Computed values

polar orthorhombic (Pca21) Hf0.5Zr0.5O2 with Al on 6.25% of the cation sites and compensating vacancies on 1.56% of the O sites (clamped to the polar phase's (111) plane at +3% biaxial strain, in its own lowest orientation, one quasi-random Hf15Zr15Al2O63 cell) was studied in r2SCAN+rVV10 (remark: the best-oriented polar phase is strongly distorted), where its effective coordination number of aluminum equals 5.3, its mean bond length at Al sites equals 1.921 Å, its effective coordination number of hafnium equals 6.4, its mean bond length at Hf sites equals 2.131 Å, its effective coordination number of zirconium equals 6.3 and its mean bond length at Zr sites equals 2.139 Å.
wurtzite Al0.67Sc0.33N with Zn on 18.8% of the cation sites and compensating vacancies on 6.25% of the N sites (stress-free, one quasi-random Al23Sc16Zn9N45 cell) was studied in r2SCAN+rVV10, where its effective coordination number of aluminum equals 3.9, its mean bond length at Al sites equals 1.897 Å, its effective coordination number of scandium equals 4.0, its mean bond length at Sc sites equals 2.096 Å, its effective coordination number of zinc equals 3.1 and its mean bond length at Zn sites equals 1.972 Å.
Within r2SCAN+rVV10, antipolar Hf0.5Zr0.5O2 (orthorhombic, Pbca, No. 61) with cation-site occupancies of 12.5% Al and 6.25% Si and a compensating O-site vacancy fraction of 3.12% (stress-free, one quasi-random Hf13Zr13Al4Si2O62 cell) is found to have an effective coordination number of aluminum of 5.1, a mean bond length at Al sites of 1.901 Å, an effective coordination number of hafnium of 6.7, a mean bond length at Hf sites of 2.128 Å, an effective coordination number of zirconium of 6.4 and a mean bond length at Zr sites of 2.132 Å.
AlN with 6.25% cation-site Ge doping compensated by 2.08% cation-site vacancies in the layered-hexagonal (h-BN-type) phase, layers held planar (stress-free, one quasi-random Al44Ge3N48 cell) was studied in r2SCAN+rVV10, where its effective coordination number of aluminum equals 4.6, its mean bond length at Al sites equals 1.941 Å, its effective coordination number of germanium equals 4.4, its mean bond length at Ge sites equals 1.912 Å, its effective coordination number of nitrogen equals 4.5 and its mean bond length at N sites equals 1.940 Å.
cubic rocksalt (B1) Al0.67Sc0.33N with 12.5% gadolinium substitution on the cation sublattice (stress-free, one quasi-random Al26Sc16Gd6N48 cell) was studied in r2SCAN+rVV10, where its effective coordination number of aluminum equals 5.2, its mean bond length at Al sites equals 2.063 Å, its effective coordination number of scandium equals 5.5, its mean bond length at Sc sites equals 2.187 Å, its effective coordination number of gadolinium equals 5.7 and its mean bond length at Gd sites equals 2.327 Å.
Within r2SCAN+rVV10, monoclinic (P21/c) HfO2 with Al on 6.25% and Sc on 6.25% of cation sites and compensating vacancies on 3.12% of O sites (stress-free, one quasi-random Hf28Al2Sc2O62 cell) is found to have an effective coordination number of aluminum of 5.3, a mean bond length at Al sites of 1.916 Å, an effective coordination number of hafnium of 6.5, a mean bond length at Hf sites of 2.115 Å, an effective coordination number of scandium of 6.6 and a mean bond length at Sc sites of 2.149 Å.
Within r2SCAN+rVV10, aluminum-doped HfO2 in the polar Pca2_1 phase, Al on 6.25% of cation sites with compensating V_O on 1.56% of O sites (stress-free, one quasi-random Hf30Al2O63 cell) is found to have an effective coordination number of aluminum of 5.0, a mean bond length at Al sites of 1.902 Å, an effective coordination number of hafnium of 6.6, a mean bond length at Hf sites of 2.123 Å, an effective coordination number of oxygen of 3.3 and a mean bond length at O sites of 2.107 Å.
Within r2SCAN+rVV10, wurtzite AlN with Sc on 25% of the cation sites ((0001) film at 0% biaxial strain, one quasi-random Al36Sc12N48 cell) is found to have an effective coordination number of aluminum of 4.0, a mean bond length at Al sites of 1.901 Å, an effective coordination number of scandium of 4.0, a mean bond length at Sc sites of 2.072 Å, an effective coordination number of nitrogen of 3.8 and a mean bond length at N sites of 1.930 Å.
Within r2SCAN+rVV10, wurtzite Al0.83Sc0.17N with Gd on 4.17% of the cation sites (stress-free, one quasi-random Al38Sc8Gd2N48 cell) is found to have an effective coordination number of aluminum of 4.0, a mean bond length at Al sites of 1.904 Å, an effective coordination number of gadolinium of 4.0, a mean bond length at Gd sites of 2.213 Å, an effective coordination number of scandium of 3.9 and a mean bond length at Sc sites of 2.068 Å.
Within r2SCAN+rVV10, magnesium- and hafnium-codoped wurtzite AlN, with 16.7% and 16.7% of cation sites occupied, respectively ((0001) film at +3% biaxial strain, one quasi-random Al32Mg8Hf8N48 cell) is found to have an effective coordination number of aluminum of 3.9, a mean bond length at Al sites of 1.922 Å, an effective coordination number of magnesium of 4.0, a mean bond length at Mg sites of 2.092 Å, an effective coordination number of hafnium of 4.1 and a mean bond length at Hf sites of 2.071 Å.
calcium- and hafnium-codoped wurtzite AlN, with 16.7% and 16.7% of cation sites occupied, respectively ((0001) film at -3% biaxial strain, one quasi-random Al32Ca8Hf8N48 cell) was studied in r2SCAN+rVV10, where its effective coordination number of aluminum equals 3.9, its mean bond length at Al sites equals 1.890 Å, its effective coordination number of calcium equals 4.0, its mean bond length at Ca sites equals 2.253 Å, its effective coordination number of hafnium equals 4.0 and its mean bond length at Hf sites equals 2.030 Å.
NaCl-type AlN with Zr on 18.8% of cation sites, compensated by 6.25% cation-site vacancies (stress-free, one quasi-random Al36Zr9N48 cell) was studied in r2SCAN+rVV10, where its effective coordination number of aluminum equals 5.6, its mean bond length at Al sites equals 2.041 Å, its effective coordination number of zirconium equals 5.7, its mean bond length at Zr sites equals 2.151 Å, its effective coordination number of nitrogen equals 5.3 and its mean bond length at N sites equals 2.062 Å.
wurtzite AlN with Zn on 8.33% of the cation sites and Hf on 8.33% of the cation sites ((0001) film at -2% biaxial strain, one quasi-random Al40Zn4Hf4N48 cell) was studied in r2SCAN+rVV10, where its effective coordination number of aluminum equals 4.0, its mean bond length at Al sites equals 1.876 Å, its effective coordination number of zinc equals 4.0, its mean bond length at Zn sites equals 2.013 Å, its effective coordination number of hafnium equals 4.0 and its mean bond length at Hf sites equals 2.020 Å.
monoclinic (P21/c) HfO2 with Al on 12.5% of the cation sites and Nb on 12.5% of the cation sites (stress-free, one quasi-random Hf24Al4Nb4O64 cell) was studied in r2SCAN+rVV10, where its effective coordination number of aluminum equals 5.2, its mean bond length at Al sites equals 1.926 Å, its effective coordination number of hafnium equals 6.5, its mean bond length at Hf sites equals 2.113 Å, its effective coordination number of niobium equals 6.3 and its mean bond length at Nb sites equals 2.025 Å.
AlN:Y (33.3 cat%), layered hexagonal structure with the layers fixed flat (stress-free, one quasi-random Al32Y16N48 cell) was studied in r2SCAN+rVV10, where its effective coordination number of aluminum equals 4.0, its mean bond length at Al sites equals 1.962 Å, its effective coordination number of yttrium equals 4.7, its mean bond length at Y sites equals 2.249 Å, its effective coordination number of nitrogen equals 3.8 and its mean bond length at N sites equals 2.019 Å.
Within r2SCAN+rVV10, AlN:Nd (33.3 cat%), layered hexagonal structure with the layers fixed flat (stress-free, one quasi-random Al32Nd16N48 cell) is found to have an effective coordination number of aluminum of 3.7, a mean bond length at Al sites of 1.930 Å, an effective coordination number of neodymium of 4.4, a mean bond length at Nd sites of 2.346 Å, an effective coordination number of nitrogen of 3.0 and a mean bond length at N sites of 1.958 Å.
Within r2SCAN+rVV10, cubic rocksalt (B1) AlN with 33.3% gallium substitution on the cation sublattice (stress-free, one quasi-random Al32Ga16N48 cell) is found to have an effective coordination number of aluminum of 6.0, a mean bond length at Al sites of 2.035 Å, an effective coordination number of gallium of 6.0, a mean bond length at Ga sites of 2.073 Å, an effective coordination number of nitrogen of 6.0 and a mean bond length at N sites of 2.047 Å.
Within r2SCAN+rVV10, layered hexagonal (held flat) AlN with Mg on 4.17% of the cation sites and Zr on 4.17% of the cation sites (stress-free, one quasi-random Al44Mg2Zr2N48 cell) is found to have an effective coordination number of aluminum of 4.6, a mean bond length at Al sites of 1.950 Å, an effective coordination number of magnesium of 4.9, a mean bond length at Mg sites of 2.076 Å, an effective coordination number of zirconium of 4.9 and a mean bond length at Zr sites of 2.087 Å.
anatase TiO2 with 2 Al for Ti and 1 O vacancy in 12 formula units (one quasi-random cell, stress-free, space group P1) was studied in r2SCAN+rVV10 (remark: not checked against measurements), where its Al effective coordination number equals 5.5, its largest aluminum shift from the ideal position equals 0.38 Å and its largest oxygen shift from the ideal position equals 1.03 Å.
Within r2SCAN+rVV10, wurtzite AlN with C on 4.17% of the anion sites and O on 4.17% of the anion sites (stress-free, Al48C2N44O2 cell) is found to have an effective coordination number of aluminum of 4.0, a mean bond length at Al sites of 1.892 Å, an effective coordination number of nitrogen of 4.0, a mean bond length at N sites of 1.890 Å, an effective coordination number of oxygen of 3.9 and a mean bond length at O sites of 1.949 Å.
Within r2SCAN+rVV10, AlN:In (8.33 cat%), layered hexagonal structure with the layers fixed flat (clamped to the wurtzite phase's (0001) plane at +3% biaxial strain, one quasi-random Al44In4N48 cell) is found to have an effective coordination number of aluminum of 4.0, a mean bond length at Al sites of 1.893 Å, an effective coordination number of indium of 4.5, a mean bond length at In sites of 2.103 Å, an effective coordination number of nitrogen of 3.9 and a mean bond length at N sites of 1.903 Å.
wurtzite Al0.75Sc0.25N with Zn on 2.08% of the cation sites and Si on 2.08% of the cation sites (stress-free, one quasi-random Al34Sc12SiZnN48 cell) was studied in r2SCAN+rVV10, where its effective coordination number of aluminum equals 4.0, its mean bond length at Al sites equals 1.900 Å, its effective coordination number of scandium equals 4.0, its mean bond length at Sc sites equals 2.071 Å, its effective coordination number of zinc equals 4.0 and its mean bond length at Zn sites equals 2.038 Å.
Within r2SCAN+rVV10, zinc blende Al0.83Sc0.17N with La on 16.7% of the cation sites (stress-free, one quasi-random Al32Sc8La8N48 cell) is found to have an effective coordination number of aluminum of 3.9, a mean bond length at Al sites of 1.922 Å, an effective coordination number of scandium of 4.0, a mean bond length at Sc sites of 2.078 Å, an effective coordination number of lanthanum of 4.0 and a mean bond length at La sites of 2.348 Å.
HfO2 (monoclinic, P21/c) with an overall Al cation-site occupancy of 12.5%, a compensating O-site vacancy fraction of 3.12% and dopants filling in sequence consecutive cation planes parallel to the polar phase's ac plane (stress-free, Hf28Al4O62 cell) was studied in r2SCAN+rVV10, where its effective coordination number of aluminum equals 4.5, its mean bond length at Al sites equals 1.846 Å, its effective coordination number of hafnium equals 6.5, its mean bond length at Hf sites equals 2.113 Å, its effective coordination number of oxygen equals 3.2 and its mean bond length at O sites equals 2.074 Å.
wurtzite AlN alloyed with Sc at 33.3% of the cation sites (stress-free, one quasi-random Al32Sc16N48 cell) was studied in r2SCAN+rVV10, where its effective coordination number of aluminum equals 4.0, its mean bond length at Al sites equals 1.907 Å, its effective coordination number of scandium equals 4.0, its mean bond length at Sc sites equals 2.074 Å, its effective coordination number of nitrogen equals 3.8 and its mean bond length at N sites equals 1.945 Å.
cubic rocksalt (B1) AlN with 8.33% gadolinium substitution on the cation sublattice (stress-free, one quasi-random Al44Gd4N48 cell) was studied in r2SCAN+rVV10, where its effective coordination number of aluminum equals 5.7, its mean bond length at Al sites equals 2.040 Å, its effective coordination number of gadolinium equals 6.0, its mean bond length at Gd sites equals 2.267 Å, its effective coordination number of nitrogen equals 5.6 and its mean bond length at N sites equals 2.051 Å.
Al0.67Sc0.33N:Ca,O (layered hexagonal, planarity enforced, Ca = 2.08% of cations, O = 2.08% of anions) (stress-free, one quasi-random Al31Sc16CaN47O cell) was studied in r2SCAN+rVV10, where its effective coordination number of aluminum equals 4.5, its mean bond length at Al sites equals 1.976 Å, its effective coordination number of scandium equals 4.8, its mean bond length at Sc sites equals 2.110 Å, its effective coordination number of calcium equals 4.9 and its mean bond length at Ca sites equals 2.242 Å.
La-substituted AlN in the zinc blende structure, with a La cation site fraction of 16.7% (stress-free, one quasi-random Al40La8N48 cell) was studied in r2SCAN+rVV10, where its effective coordination number of aluminum equals 3.9, its mean bond length at Al sites equals 1.914 Å, its effective coordination number of lanthanum equals 4.0, its mean bond length at La sites equals 2.337 Å, its effective coordination number of nitrogen equals 3.5 and its mean bond length at N sites equals 1.922 Å.
zinc-blende Al0.75Sc0.25N co-doped with 8.33% Zn on the cation sublattice and 8.33% O on the anion sublattice (stress-free, one quasi-random Al32Sc12Zn4N44O4 cell) was studied in r2SCAN+rVV10, where its effective coordination number of aluminum equals 4.0, its mean bond length at Al sites equals 1.903 Å, its effective coordination number of scandium equals 4.0, its mean bond length at Sc sites equals 2.054 Å, its effective coordination number of zinc equals 3.7 and its mean bond length at Zn sites equals 2.012 Å.
Within r2SCAN+rVV10, cubic rocksalt (B1) Al0.75Sc0.25N with 8.33% gadolinium substitution on the cation sublattice (stress-free, one quasi-random Al32Sc12Gd4N48 cell) is found to have an effective coordination number of aluminum of 5.6, a mean bond length at Al sites of 2.072 Å, an effective coordination number of scandium of 5.8, a mean bond length at Sc sites of 2.177 Å, an effective coordination number of gadolinium of 5.9 and a mean bond length at Gd sites of 2.292 Å.
Within r2SCAN+rVV10, tetragonal (P42/nmc) ZrO2 with Al on 6.25% of the cation sites and compensating vacancies on 1.56% of the O sites (clamped to the polar phase's (111) plane at -3% biaxial strain, in its own lowest orientation, one quasi-random Zr30Al2O63 cell) is found to have an effective coordination number of aluminum of 4.1, a mean bond length at Al sites of 1.828 Å, an effective coordination number of zirconium of 6.5, a mean bond length at Zr sites of 2.137 Å, an effective coordination number of oxygen of 3.2 and a mean bond length at O sites of 2.113 Å.
Within r2SCAN+rVV10, zinc blende Al0.67Sc0.33N with Mg on 12.5% of the cation sites and compensating vacancies on 4.17% of the N sites (stress-free, one quasi-random Al26Sc16Mg6N46 cell) is found to have an effective coordination number of aluminum of 3.8, a mean bond length at Al sites of 1.901 Å, an effective coordination number of scandium of 4.0, a mean bond length at Sc sites of 2.079 Å, an effective coordination number of magnesium of 3.3 and a mean bond length at Mg sites of 2.030 Å.